DFT results

Tl2HfSe3(001) slab (P21/m), outermost layer a half layer of Tl, subsurface Se | r2SCAN+rVV10 | tensile surface stress averaged over directions: 0.1 N/m
MoIr3(10-10) slab (P63/mmc), outermost layer 2 Ir, subsurface MoIr | DFT-r2SCAN | tensile surface stress averaged over directions: 2.9 N/m